Calculated properties

Calculations on Ruddlesden-Popper-type Sr4Zr3O10 ((001) film at +2% biaxial strain, space group P21/c, the ideal Ruddlesden-Popper cell's axes a ≤ b, single domain at 0 K and fixed strain) with r2SCAN+rVV10 with PBEsol's Born charges and ε∞ (remark: not checked against measurements; the Ruddlesden-Popper cell can't hold tilts that may lower it) yield a minimum eigenvalue of the total (electronic + ionic) dielectric tensor of 19.5, a principal static dielectric constant ε_2 (ε_1 ≤ ε_2 ≤ ε_3) of 34.1 and a static dielectric constant ε_s (largest principal component) of 60.3.

With r2SCAN+rVV10 with PBEsol's Born charges and ε∞, we obtain for perovskite BaZrO3 with 2 substitutional Ga_Zr and 1 V_O in 8 formula units (lowest arrangement found, stress-free, space group Amm2, pseudocubic axes a ≤ b ≤ c, single domain at 0 K and fixed strain) (remark: this method missed its lab check; its symmetry isn't settled) a minimum eigenvalue of the total (electronic + ionic) dielectric tensor of 36.9, a principal static dielectric constant ε_2 (ε_1 ≤ ε_2 ≤ ε_3) of 37.8 and a static dielectric constant ε_s (largest principal component) of 42.6.

Calculations on perovskite-phase KTaO3 ((111) film at 0% biaxial strain, space group Pm-3m, pseudocubic axes a ≤ b ≤ c, single domain at 0 K and fixed strain) with r2SCAN+rVV10 with PBEsol's Born charges and ε∞ (remark: this method missed its lab check; the soft mode is very sensitive to the pseudopotentials) yield a minimum eigenvalue of the total (electronic + ionic) dielectric tensor of 221, a principal static dielectric constant ε_2 (ε_1 ≤ ε_2 ≤ ε_3) of 223 and a static dielectric constant ε_s (largest principal component) of 223.

With r2SCAN+rVV10 with PBEsol's Born charges and ε∞, we obtain for TiO2 in the rutile structure with Ti partially replaced by Be and Sb (1 and 2, respectively, in 16 formula units) (lowest arrangement found, stress-free, space group P1, the ideal rutile cell's axes a ≤ b, single domain at 0 K and fixed strain) (remark: this method missed its lab check; the rutile cell is partly reconstructed; the rutile cell can't hold a distortion that may lower it; the cell is polar, so this may be a frozen ferroelectric's response; undoped rutile TiO2 comes out much too soft) a minimum eigenvalue of the total (electronic + ionic) dielectric tensor of 72.0, a principal static dielectric constant ε_2 (ε_1 ≤ ε_2 ≤ ε_3) of 107 and a static dielectric constant ε_s (largest principal component) of 144.

Calculations on perovskite SrTiO3:Na,Nb (2 Na_Sr + 2 Nb_Ti per 8 f.u.) (one quasi-random cell, stress-free, space group Cm, pseudocubic axes a ≤ b ≤ c, single domain at 0 K and fixed strain) with LDA (remark: the same calculation in r2SCAN+rVV10 missed its lab check; a very soft mode makes the permittivity uncertain along one axis; functionals give different space groups; the cell is polar, so this may be a frozen ferroelectric's response; omits the quantum motion that keeps real SrTiO3 non-polar) yield a minimum eigenvalue of the total (electronic + ionic) dielectric tensor of 93.5, a principal static dielectric constant ε_2 (ε_1 ≤ ε_2 ≤ ε_3) of 124 and a static dielectric constant ε_s (largest principal component) of 280.

Calculations on a periodic (001) heterostructure of alternating BaTiO3 and BaZrO3 perovskite layers (1 and 1 cation planes in turn, stress-free, space group Pmc21, pseudocubic axes a ≤ b, single domain at 0 K and fixed strain) with LDA (remark: the same calculation in r2SCAN+rVV10 missed its lab check; the cell is polar, so this may be a frozen ferroelectric's response) yield a minimum eigenvalue of the total (electronic + ionic) dielectric tensor of 29.7, a principal static dielectric constant ε_2 (ε_1 ≤ ε_2 ≤ ε_3) of 37.7 and a static dielectric constant ε_s (largest principal component) of 57.4.

With LDA, we obtain for anatase TiO2 co-doped with 1 Dy and 1 Ta on Ti sites per 16 formula units (lowest arrangement found, stress-free, space group P1, the ideal anatase cell's axes a ≤ b, single domain at 0 K and fixed strain) (remark: the same calculation in r2SCAN+rVV10 missed its lab check; a very soft mode makes the permittivity uncertain along one axis; the cell is polar, so this may be a frozen ferroelectric's response) a minimum eigenvalue of the total (electronic + ionic) dielectric tensor of 24.9, a principal static dielectric constant ε_2 (ε_1 ≤ ε_2 ≤ ε_3) of 49.6 and a static dielectric constant ε_s (largest principal component) of 110.

Calculations on a rocksalt MgO/BeO (111) superlattice (4 and 2 cation planes in turn, stress-free, space group P21/m, pseudocubic axes a ≤ b ≤ c, single domain at 0 K and fixed strain) with GGA-PBEsol (remark: not checked against measurements; r2SCAN+rVV10 misses the rise in permittivity seen in real (Be,Mg)O films) yield a minimum eigenvalue of the total (electronic + ionic) dielectric tensor of 7.72, a principal static dielectric constant ε_2 (ε_1 ≤ ε_2 ≤ ε_3) of 8.85 and a static dielectric constant ε_s (largest principal component) of 11.4.

With GGA-PBEsol, we obtain for TiO2 in the rutile structure with Ti partially replaced by Bi and Ta (1 and 1, respectively, in 16 formula units) (lowest arrangement found, stress-free, space group P1, the ideal rutile cell's axes a ≤ b, single domain at 0 K and fixed strain) (remark: the same calculation in r2SCAN+rVV10 missed its lab check; the rutile cell can't hold a distortion that may lower it; a very soft mode makes the permittivity uncertain along one axis; functionals disagree on how polar it is; the cell is polar, so this may be a frozen ferroelectric's response; undoped rutile TiO2 comes out much too soft) a minimum eigenvalue of the total (electronic + ionic) dielectric tensor of 129, a principal static dielectric constant ε_2 (ε_1 ≤ ε_2 ≤ ε_3) of 202 and a static dielectric constant ε_s (largest principal component) of 630.

Calculations on TiO2 in the rutile structure with Ti partially replaced by Zn and Ta (2 and 4, respectively, in 12 formula units) (lowest arrangement found, stress-free, space group Cmmm, the ideal rutile cell's axes a ≤ b, single domain at 0 K and fixed strain) with r2SCAN+rVV10 with PBEsol's Born charges and ε∞ (remark: this method missed its lab check; undoped rutile TiO2 comes out much too soft) yield a minimum eigenvalue of the total (electronic + ionic) dielectric tensor of 85.7, a principal static dielectric constant ε_2 (ε_1 ≤ ε_2 ≤ ε_3) of 133 and a static dielectric constant ε_s (largest principal component) of 134.

With GGA-PBEsol, we obtain for perovskite BaTiO3 with 1 Ce for Ti in 8 formula units (stress-free, space group R3m, pseudocubic axes a ≤ b ≤ c, single domain at 0 K and fixed strain) (remark: the same calculation in r2SCAN+rVV10 missed its lab check; the cell is polar, so this may be a frozen ferroelectric's response) a minimum eigenvalue of the total (electronic + ionic) dielectric tensor of 24.8, a principal static dielectric constant ε_2 (ε_1 ≤ ε_2 ≤ ε_3) of 38.5 and a static dielectric constant ε_s (largest principal component) of 38.5.

Calculations on perovskite SrTiO3 with 2 substitutional Er_Ti and 1 V_O in 8 formula units (lowest arrangement found, stress-free, space group P1, pseudocubic axes a ≤ b ≤ c, single domain at 0 K and fixed strain) with GGA-PBEsol (remark: the same calculation in r2SCAN+rVV10 missed its lab check; the cell is polar, so this may be a frozen ferroelectric's response; omits the quantum motion that keeps real SrTiO3 non-polar) yield a minimum eigenvalue of the total (electronic + ionic) dielectric tensor of 26.8, a principal static dielectric constant ε_2 (ε_1 ≤ ε_2 ≤ ε_3) of 32.8 and a static dielectric constant ε_s (largest principal component) of 39.3.

With r2SCAN+rVV10 with PBEsol's Born charges and ε∞, we obtain for perovskite SrTiO3:Ba,Zr (6 Ba_Sr + 6 Zr_Ti per 8 f.u.) (one quasi-random cell, stress-free, space group Cm, pseudocubic axes a ≤ b ≤ c, single domain at 0 K and fixed strain) (remark: this method missed its lab check; the cell is polar, so this may be a frozen ferroelectric's response; omits the quantum motion that keeps real SrTiO3 non-polar) a minimum eigenvalue of the total (electronic + ionic) dielectric tensor of 42.3, a principal static dielectric constant ε_2 (ε_1 ≤ ε_2 ≤ ε_3) of 72.2 and a static dielectric constant ε_s (largest principal component) of 82.9.

With r2SCAN+rVV10 with PBEsol's Born charges and ε∞, we obtain for Ca-site-substituted CaTiO3 in the perovskite structure (1 Cd per 8 f.u.) (stress-free, space group Pm, pseudocubic axes a ≤ b ≤ c, single domain at 0 K and fixed strain) (remark: this method missed its lab check; the perovskite cell's tilts and polarity may come from its cation order; the cell is polar, so this may be a frozen ferroelectric's response; r2SCAN+rVV10 overestimates undoped CaTiO3's permittivity) a minimum eigenvalue of the total (electronic + ionic) dielectric tensor of 132, a principal static dielectric constant ε_2 (ε_1 ≤ ε_2 ≤ ε_3) of 211 and a static dielectric constant ε_s (largest principal component) of 214.

Calculations on vacancy-containing SrZrO3 perovskite (1 Sr-site and 1 O-site vacancy in 8 formula units) (lowest arrangement found, stress-free, space group Pm, pseudocubic axes a ≤ b ≤ c, single domain at 0 K and fixed strain) with r2SCAN+rVV10 with PBEsol's Born charges and ε∞ (remark: this method missed its lab check) yield a minimum eigenvalue of the total (electronic + ionic) dielectric tensor of 25.5, a principal static dielectric constant ε_2 (ε_1 ≤ ε_2 ≤ ε_3) of 30.5 and a static dielectric constant ε_s (largest principal component) of 31.7.

Calculations on perovskite BaZrO3 with 2 substitutional Nb_Zr and 1 V_Ba in 8 formula units (lowest arrangement found, stress-free, space group R-3m, pseudocubic axes a ≤ b ≤ c, single domain at 0 K and fixed strain) with GGA-PBEsol (remark: the same calculation in r2SCAN+rVV10 missed its lab check) yield a minimum eigenvalue of the total (electronic + ionic) dielectric tensor of 89.1, a principal static dielectric constant ε_2 (ε_1 ≤ ε_2 ≤ ε_3) of 89.1 and a static dielectric constant ε_s (largest principal component) of 126.

Calculations on perovskite BaTiO3 with 1 Ca for Ba and 1 Zr for Ti in 8 formula units (one quasi-random cell, stress-free, space group R3m, pseudocubic axes a ≤ b ≤ c, single domain at 0 K and fixed strain) with GGA-PBEsol (remark: the same calculation in r2SCAN+rVV10 missed its lab check; the cell is polar, so this may be a frozen ferroelectric's response) yield a minimum eigenvalue of the total (electronic + ionic) dielectric tensor of 32.2, a principal static dielectric constant ε_2 (ε_1 ≤ ε_2 ≤ ε_3) of 71.5 and a static dielectric constant ε_s (largest principal component) of 71.5.

Calculations on Ruddlesden-Popper-type Ca4Hf3O10 ((001) film at +2% biaxial strain, space group P21/c, the ideal Ruddlesden-Popper cell's axes a ≤ b, single domain at 0 K and fixed strain) with LDA (remark: not checked against measurements; the Ruddlesden-Popper cell can't hold tilts that may lower it) yield a minimum eigenvalue of the total (electronic + ionic) dielectric tensor of 20.1, a principal static dielectric constant ε_2 (ε_1 ≤ ε_2 ≤ ε_3) of 27.7 and a static dielectric constant ε_s (largest principal component) of 28.7.